Calculated properties

compound & symmetry & case & functional & remark & result \\
\hline
NaZnP & P4/nmm & (100) surface, 8.0 Å film & PBEsol & - & average nearest-neighbor distance 2.560 Å; slab thickness between the outermost nuclei 6.006 Å; shortest interatomic contact 2.308 Å \\
ordered Mg$_{0.5}$Zn$_{0.5}$Te(11-20) surface & R3m & film thickness 6.6 Å & r2SCAN & - & average nearest-neighbor distance 2.643 Å; slab thickness between the outermost nuclei 4.887 Å; shortest interatomic contact 2.580 Å \\
tin monosulfide (SnS) & Pnma & (010) slab, film thickness 6.0 Å & PBEsol & - & average nearest-neighbor distance 2.495 Å; slab thickness between the outermost nuclei 3.696 Å; shortest interatomic contact 2.423 Å \\
MoZrS$_4$ & Pmma & 2D sheet, 1L & PBE+D3(BJ) & - & average nearest-neighbor distance 2.450 Å; out-of-plane distance between the outermost atoms 3.206 Å; lattice parameter along the a axis 3.315 Å; unit cell dimension b 5.863 Å \\
scandium oxide (Sc$_2$O$_3$) & R-3c & (0001) slab, film thickness 7.1 Å & PBEsol & - & average nearest-neighbor distance 2.025 Å; slab thickness between the outermost nuclei 4.604 Å; shortest interatomic contact 1.953 Å \\
BiSb$_3$Se$_2$Te$_4$ & Pm & 2D sheet, 2 ML & PBE+D3(BJ) & - & average nearest-neighbor distance 2.984 Å; out-of-plane distance between the outermost atoms 17.02 Å; average spacing between adjacent layers 9.888 Å \\
IrCu3Al5 & Imm2 & (010) surface, 6.5 Å film & PBEsol & - & average nearest-neighbor distance 2.522 Å; slab thickness between the outermost nuclei 4.671 Å; shortest interatomic contact 2.514 Å \\
InGaS2Te & Imm2 & (010) surface, 11.2 Å film & r2SCAN & doubtful: the cell's symmetry or starting geometry may have kept it from a lower structure & average nearest-neighbor distance 2.410 Å; slab thickness between the outermost nuclei 11.29 Å; shortest interatomic contact 2.242 Å \\